| crystal | space group | system | functional | result |
|---|---|---|---|---|
| monoclinic ordered GeS₀.₂₅Se₀.₂₅Te₀.₅ | #6 | neutral Te_Se, biaxially strained by -1.5% in the (010) plane (ordered-cell indices), supercell of 32 atoms, chemical potentials of the pure elements | PET-OMat-S (machine-learned potential) | formation energy 0.38 eV |
| trigonal ordered In₀.₇₅Al₀.₂₅N | #156 | (112̄0) surface plane, slab thickness = 3.4 Å | DFT (PBEsol) | electron affinity 4.27 eV |